We ran DFT (PBEsol) on Pd_n (n = 5) on bare rutile-phase TiO2(110) (lowest-energy structure found, unreacted with the surface) (remark: the same calculation in r2SCAN+rVV10 missed its lab check; depends on the slab's thickness) and found that its energy gain per atom on clustering of isolated adatoms (positive if clustering is favourable) is 1.12 eV, its energy to remove one atom from the cluster as an isolated adatom is 1.80 eV, its per-atom energy with the bulk metal as zero is 1.47 eV, its average energy per atom needed to remove all atoms of the cluster from the surface to vacuum as free atoms is 2.98 eV and its fragmentation energy, N → 3 + 2 atoms, both fragments adsorbed is 2.68 eV. We ran B2GP-PLYP-D3(BJ)//ωB97X-D3(BJ) on the gas-phase dissociative electron attachment e⁻ + MgCp(SiMe3) → Mg(SiMe3) + Cp⁻ (remark: not checked against measurements) and found that its 0 K thermochemical threshold energy is 1.81 eV. When a regular bond between Si and O near the interface of HfO2/SiO2/Si(110) (1.0 Å into the amorphous SiO2 from interface 1, the upper (110) face of Si against SiO2, total charge 0, reaction: among the atoms of Si-O + H2, a step that breaks H-H and forms O-H and Si-H) is calculated with RPBE (remark: one path at one site in one model; may include a change elsewhere in the stack; not checked against measurements), the final-state energy on the reaction path, measured from the unreacted neutral site and isolated H2 is 1.98 eV. We ran RPBE//rev-vdW-DF2 on the reaction CH3OH* → CH3O* + H* on Rh(211) precovered with 1.7 (Cp) per nm² (1.78 nm² cell) (remark: the search may have missed a lower arrangement of the layer; the clean surface's cell may differ in width) and found that its ΔΔE_TS (covered − clean, each vs. gas phase) is 0.20 eV. We ran DD-r²SCAN on a zirconium monovacancy in zircon-type ZrSiO4 (spin-polarized, total moment 1 μB at charge state -1 and 0 μB at charge state -2) (remark: one charge is never the lowest (negative U); such values missed their lab check) and found that its 0 K emission peak width (FWHM) for capture of a CBM electron by the -1 charge state is 0.69 eV. When a beryllium–tin defect pair (Be_Ga–Sn_Ga) in beta-Ga2O3 [C2/m] (charge +1, spin 1/2, on the Ga site with 4 O at a mean 1.84 Å and the Ga site with 6 O at a mean 2.00 Å, about Cs symmetry, nucleus: Ga with 4 O at 1.83 to 1.88 Å, 3.36 Å from the atom with the most spin, mean of 2 alike) is calculated with hybrid DFT (HSE06) (remark: the isotropic part lacks core polarization), the smallest-magnitude principal value of the ⁶⁹Ga hyperfine tensor is -2.29 MHz, the ⁶⁹Ga principal hyperfine coupling constant (second largest in magnitude) is -3.48 MHz and the largest-magnitude principal value of the ⁶⁹Ga hyperfine tensor is -3.63 MHz. When an ordered monolayer of the alcohol C10H5F17O (R-OH → RO* + ½ H2, R = 1H,1H,2H,2H-perfluorodecyl) on clean iridium (111) surface is calculated with rev-vdW-DF2 (remark: this kind of calculation missed its lab check), the surface coverage that minimizes the energy per molecule (out of 2.24, 2.62 and 3.14) is 3.14 molecules/nm². We ran CCSD(T)//ωB97X-D3(BJ) on the vapor-phase elimination of atomic F from FeF(CO)3 to give Fe(CO)3 (remark: not checked against measurements; some of this molecule's thresholds have a large triples correction; a ground state's spin is unsure; spin-contaminated) and found that its bond dissociation energy (BDE) at 0 K is 4.46 eV. We ran DFT (PBEsol) on the band of the Si-O stretch of OH bonded to Hf and Si (one mode per cell) at the reacting site after the step (O)2HfCl2* + H2O → (O)2HfCl(OH)* + HCl (earlier: HfCl4 binds at O-H and loses Cl as HCl, then the grafted group loses Cl as HCl to another O-H) on amorphous SiO2 slab bearing 4.1 OH per square nanometer of surface (supercell cross-section 1.5 nm²) (remark: such values missed their lab check in r2SCAN+rVV10; one small patch, and a learned potential made the glass; the product may have lower forms) and found that its harmonic wavenumber is 804 cm-1. We ran RPBE//r²SCAN+rVV10 on the reaction Fe(HCOO)3* + 3 H* (on O) → Fe vacancy holding 3 H + Fe(HCOO)3(g) at a top Fe atom (originally bonded to 5 O) on bare α-Fe2O3(01-12) (1.35 nm² cell) (remark: not checked against measurements; a state may be metastable; the last uptake includes an O atom's return to its site) and found that its ΔE_des of the etch product is 1.59 eV. When a surface Ru atom (bonded to H and 9 Ru, and to C of the adsorbate; level with the adsorbate-free surface's top heavy atom) beside intact adsorbed Mo(NtBu)2(NMe2)2 on bare Ru(0001) surface (θ = 0.63 nm⁻²) is calculated with PBEsol ΔSCF on r²SCAN+rVV10 geometries (remark: its lab check passed, but had no case like this; partly dissociated, with a bond stretched by over 18%), the Ru 3d5/2 binding energy (referenced to the Fermi level, calibrated to one measured line) is 279.70 eV and the Ru 3d5/2 binding energy shift relative to the substrate peak is -0.29 eV. We ran DFT (r2SCAN) on Ru substituting for Co at the coincidence interface of Si-terminated CoSi2(111) with Ta-terminated WC-type TaN(0001) (substituting on the most compressed Co site, one solute atom per 0.86 nm², matched at 7:12 surface cells, rotated by 10.9°, TaN strained by -2.2% and -2.2%) (remark: not checked against measurements; an idealized interface, with no sites tried inside the TaN) and found that its segregation energy relative to a substitutional site in bulk CoSi2 (negative = favorable segregation) is -0.18 eV. When an antimony-on-magnesium substitution in cubic Zn7MgSe8 [F-43m] (chemically ordered alloy) is calculated with r²SCAN with HSE06 band edges (remark: the host's gap may be too narrow), the (+2/+1) level relative to the valence band maximum is 0.52 eV, the (+2/+1) level's depth below the conduction band minimum is 1.98 eV, the (+1/0) level relative to the valence band maximum is 2.00 eV and the (+1/0) level's depth below the conduction band minimum is 0.49 eV. When the gas-phase ligand exchange Ni(CH2CHCH2)2 + SiCl(CH3)3 → Ni(CH2CHCH2)Cl + Si(CH2CHCH2)(CH3)3 is calculated with PBE0-D3(BJ)//ωB97X-D3(BJ) (remark: not checked against measurements), the enthalpic barrier at 298 K from infinitely separated reactants along the singlet reaction path is 111.5 kJ mol⁻¹. We ran DFT (r2SCAN) on an In atom (bonded to 6 O; 3.50 Å from the defect) at an O vacancy holding one H (charge +1; as H on metal; the missing O was bonded to 3 In and 1 Zn; nearest metals In at 2.1 Å, In at 2.2 Å, Zn at 2.6 Å, In at 2.7 Å and Zn at 2.9 Å) in amorphous 3:1:1 indium-gallium-zinc oxide (remark: such values missed their lab check, which had only other elements; a learned potential made the glass) and found that its C_Q(¹¹⁵In) is -121 MHz and its quadrupole asymmetry parameter η is 0.61. When HF-mediated Si–O bond hydrolysis in Si(OH)2F–OSi(OH)3 (SiO2 cluster model) in water (3 additional explicit H₂O, etchant at 1 mol L⁻¹, associative reaction path) is calculated with PBE0-D3(BJ)/SMD//B3LYP-D4 (remark: this method missed its lab check; the change with temperature is unreliable), the log10 of the pseudo-first-order Eyring rate constant per bond in s⁻¹ at 80 °C and 1 mol/L etchant is 2.3. We ran optB86b-vdW on a stack of MoS2, WS2 and WS2 (bottom to top) in AbA BaB CbC stacking (site order bottom to top, uppercase = anion, coherently strained layers) (remark: not checked against measurements; this method probably binds layers somewhat too strongly) and found that its interlayer binding energy Eb per interface is 25.11 meV Å⁻². When a surface Y atom (bonded to 5 O, and to Cl of the adsorbate; 1.3 Å below the adsorbate-free surface's top heavy atom; one of 2 alike) beside intact adsorbed MoO2Cl2 on adsorbate-free Y2O3(111) in the bixbyite structure (θ = 0.52 nm⁻²) is calculated with r²SCAN ΔSCF on r²SCAN+rVV10 geometries (remark: its lab check passed, but had no case like this; partly dissociated, with a bond stretched by over 18%; at best metastable, as a reacted form is lower; less sure for a transition metal in a compound), the Y 3d5/2 binding energy shift relative to the substrate peak is 0.27 eV, the Y 3d5/2 BE shift from the substrate line (initial-state part only) is 0.28 eV and the relaxation contribution to the Y 3d5/2 chemical shift with respect to the substrate peak is -0.01 eV. When O diffusion along the Ir(111)/Ti-terminated TiN(111) coincidence interface (16:13 heterointerface supercell, azimuthal angle 13.9°, misfit strain of 0.8% and 0.8% accommodated in TiN) is calculated with RPBE (remark: the same calculation in r2SCAN missed its lab check; an idealized interface; metastable, as the host can rebuild around the defect), the activation enthalpy of diffusion in the [-101] direction, including any defect formation enthalpy is 1.43 eV, the activation enthalpy of diffusion in the [1-21] direction, including any defect formation enthalpy is 1.43 eV, the activation energy difference relative to bulk diffusion, along the easiest direction is -1.20 eV and the difference between grain-boundary and bulk activation energies plus segregation energy (lowest-barrier direction) is -4.11 eV. When the etch step (*Si)2(*SiI)SiI → the surface without it + SiI2(g) (SiI2 leaving, with its neighbour's I) on Si(100)-(2×1), with one I on each dimer atom (1.18 nm² cell) is calculated with r²SCAN+rVV10 (remark: this method missed its lab check on barriers; for the first to leave a perfect terrace; includes the strain of a crowded layer; the product is barely a minimum; the saddle may be that of another motion), the barrier for the reverse step, starting from the adsorbed products is 0.01 eV. We ran PBEsol ΔSCF on r²SCAN+rVV10 geometries on a Cl atom (in BCl2; bonded to B; one of 2 alike) of reacted BCl3 (split into BCl2 (on C) and Cl (on C)) on clean diamond(100) in the symmetric-dimer (2×1) structure (θ = 0.99 nm⁻²) (remark: its lab check passed, but had no case like this; other products may be lower) and found that its binding energy Eb of the chlorine 2p3/2 level with respect to the vacuum level of the surface without adsorbates (calibrated to one measured line) is 205.54 eV. We ran r²SCAN+rVV10 on r²SCAN geometries on Rh_i in amorphous Ta2O5 (charge q = +1, EF − E_VBM = Eg/2, mean of the per-cell minimum-energy sites) (remark: not checked against measurements; a learned potential made the glass) and found that its heat of solution relative to bulk Rh is 1.28 eV and its insertion energy relative to an isolated Rh atom is -4.51 eV. When the second transition state for hydrolysis of the Si–Ge bond in the SiGe cluster model SiF3-Ge(SiH3)3 in water (3 further explicit waters, in pure water, associative path; at this point: Si-Ge breaks) is calculated with ωB97M-V/SMD//B3LYP-D4, the Si–Ge(leaving group) Wiberg bond index is 0.24, the net atomic charge of the silicon centre from intrinsic atomic orbitals is 2.02 e and the partial charge on the leaving germanium from intrinsic atomic orbital analysis is -0.58 e. When EtSH adsorbed on bare monoclinic ZrO2(001) (coverage 0.93 per nm², reacted: split into C2H5S (on Zr) and H (on O), 1 S-H bond opened) is calculated with HSE06-D3//r²SCAN+rVV10 (remark: not checked against measurements; the surface is metastable, as it has a lower form; other products may be lower), the reactive adsorption energy relative to the gas-phase molecule (negative = exothermic) is -2.21 eV. We ran DFT (r2SCAN) on oxygen vacancy with 2 incorporated fluorine atoms near the interface of monoclinic HfO2(001) on amorphous SiO2 (0.6 Å deep in a-SiO2, measured from interface 1) (remark: one site in one model; not checked against measurements) and found that its binding energy (positive if bound) relative to 2 free F atoms (Fermi level at mid-gap of monoclinic HfO2) is 9.42 eV and its binding energy (positive if bound) relative to 2 free F atoms (Fermi level at the CBM of monoclinic HfO2) is 11.63 eV. When the transition state for F diffusion into Nb(110) (F areal density 1.6 nm⁻², path endpoints: lowest-energy subsurface sites ≤ 2.15 Å and 2.15–4.3 Å deep) is calculated with rev-vdW-DF2, the maximum host-atom displacement is 0.43 angstrom and the host-lattice distortion energy E_dist is 1.48 eV. When an O atom (bonded to 3 In and 1 Zn; 2.73 Å from the defect) at an O vacancy with one H 6.0 Å away (charge -1; as H on metal; the missing O was bonded to 1 In and 2 Ga; the metals nearest to the vacant site are In at 2.0 Å, Zn at 2.3 Å, Ga at 2.5 Å, Ga at 3.0 Å and In at 3.1 Å) in amorphous 2:3:1 indium-gallium-zinc oxide is calculated with DFT (r2SCAN) (remark: not checked against measurements; a learned potential made the glass; it may ionize in a larger cell; metals trap two of the electrons, and in HSE06 such forms are almost never as stable as charge +1; without the cell's charged background, about 0.2 eV higher per unit of positive charge; with the core hole its sign may differ), the initial-state ΔBE(O 1s) vs. the O mean in the defect-free film is -0.40 eV and the initial-state O 1s core-level binding energy shift relative to the same atom in the defect-free structure is -0.26 eV. When AlH(CH3)2* → AlH(CH3)* + CH3* over RhAl(110) terminated by Al and Rh, F precoverage 11.9 nm⁻² (cell cross-section 1.01 nm^2) is calculated with harmonic transition-state theory on rev-vdW-DF2 (remark: this method missed its lab check on clean surfaces' barriers; the layer has a lower arrangement that the search missed; the surface itself rearranges; may include a further rebuilding of the surface; may be too fast, as any rise to the separated fragments isn't counted), the log10(sr) at 300 °C, with sr the reactive sticking coefficient without blocking by the layer is 0.0. We ran hybrid DFT (HSE06) on P on S's site in zinc-blende ZnS [F-43m] (net spin 1 μB at charge 0 and 0 μB at charge -1) (remark: such energies were too low in their lab check) and found that its vertical emission energy for radiative capture of an electron by the defect in charge state 0 is 2.01 eV, its vertical electron photoionization energy of the defect in charge state -1 is 2.93 eV, its Eem for hole capture at q = -1 (vertical, if radiative) is 0.45 eV and its vertical absorption energy for exciting a valence band electron to the defect at charge 0 is 1.37 eV. We ran TASK on a Ge vacancy near the interface of pseudomorphic Si on Si0.75Ge0.25(001) (7.5 angstroms inside the Si0.75Ge0.25 from interface 1, at a site with 2 Ge and 2 Si bonds) (remark: one site in one model; a nearby site is lower; a lower state of another sort isn't counted; includes a wider rearrangement of the stack; the same calculation in HSE06 missed its lab check) and found that its -1/-2 CTL relative to the Si0.75Ge0.25 VBM is 0.57 eV. When the reaction Ti(N(CH3)2)3(Cp)* + H* → Ti(N(CH3)2)2(Cp)* + HN(CH3)2* on Si-terminated TiSi(210) (axes b < c < a) is calculated with rev-vdW-DF2 (remark: this method missed its lab check; only an estimate, as no saddle converged; further bonds break past the saddle), the reaction barrier referenced to the separately adsorbed reactants is 1.26 eV. We ran r²SCAN molecular dynamics on a recoil event initiated on the carbon sublattice of hexagonal SiC [P63mc] (4H structure, 0 K, supercell of 192 atoms, struck atom 4-fold coordinated by Si on one of the symmetry-distinct sites, initial kinetic energy 97.2 eV, directed ≈3° from [000-1] and 3° from the line to a bonded atom, aimed 0.1 Å wide of the Si atom 1.9 Å down the path, one simulation) and found that its PKA displacement magnitude Δr(t = 271.62 fs) is 2.32 angstrom and its PKA displacement magnitude Δr(t = 404.99 fs) is 2.17 angstrom.